Computed values

EuNp4N5 in R-3m, No. 166 by DFT (r2SCAN) -> Np–N nearest-neighbor distance 2.39 Å, Eu–N nearest-neighbor distance 2.62 Å